| Formula | Case | Functional | Remark | Result |
|---|---|---|---|---|
| amorphous SiO2 with 4.1 OH per nm² | reaction C4H11O2Si* + H2O → C4H12O3Si + H* at a full inhibitor layer of butyltrihydroxysilane (bound by Si(nBu)(OH)3 + H* → SiC4H11O2* + H2O; 2.8 per nm²), 1.45 nm² cell | rev-vdW-DF2//r2SCAN+rVV10 | r2SCAN+rVV10 missed its lab check on layers' densities and losses; one patch of a glass that a learned potential made; the slab has a lower form | E_a from the adsorbed state 1.60 eV; transition-state energy referenced to the reactants at infinite separation 0.84 eV; energy change of reaction from isolated reactants to adsorbed products -0.12 eV; overall energy change of reaction from isolated reactants to isolated products 1.08 eV; energy required to desorb the gaseous product 1.20 eV |
| amorphous HfO2 with a surface F density of 6.7 nm⁻² | tricarbonyl(trimethylenemethane)ruthenium adsorbed, 1.19 nm² cell, gas at 10 Pa | transition-state theory on optB88-vdW//r2SCAN+rVV10 | not checked against measurements; one patch of a glass that a learned potential made; the slab has a lower form | log10 θ_eq of the intact molecule at 250 °C, neglecting reactions -4.2 |